At the HISS level, a single O vacancy in the near-interface region of an amorphous SiO<sub>2</sub>/(010)-oriented β-Ga<sub>2</sub>O<sub>3</sub> structure (2.4 Å into the β-Ga2O3 from interface 1, at a site bonded to 4 Ga) (remark: one site in one model; a metastable level in HSE06; the same calculation in HSE06 missed its lab check) shows a thermodynamic transition level ε(+2/+1) relative to the β-Ga<sub>2</sub>O<sub>3</sub> VBM of 4.43 eV and a thermodynamic transition level ε(+1/0) relative to the β-Ga<sub>2</sub>O<sub>3</sub> VBM of 3.65 eV. At the TASK level, an O vacancy with 2 N in place of 2 O beside it near the interface of amorphous Al2O3 on β-Ga2O3(-201) (1.1 Å into the amorphous Al2O3 from interface 1) (remark: one site in one model; a metastable level in HSE06; the defect moves or rebonds away from this site; includes a wider rearrangement of the stack; the same calculation in HSE06 missed its lab check) shows a thermodynamic transition level ε(+1/0) relative to the β-Ga<sub>2</sub>O<sub>3</sub> VBM of 2.56 eV.